First-principles data

carbon interstitial close to the amorphous HfO2/amorphous InGaZn4O7 interface, 4.5 Å into the amorphous InGaZn4O7 from interface 2, bonded to 3 O at charge +4, bonded to 1 Ga + 2 O at charge +2 by HSE06 hybrid DFT (remark: one site in one model; one charge is only metastable; the glass itself may hold the carrier; includes a wider rearrangement of the stack; the defect moves or rebonds away from this site; not converged with the cell's size; this method missed its lab check; includes rebonding) => unrelaxed trap level (+3 → +4, initial-state geometry) above the valence band top of amorphous InGaZn4O7 0.86 eV, structural relaxation energy after vertical charging, q = +3 to q = +4 1.77 eV, ΔQ (+4/+3) 11.6 amu^½ Å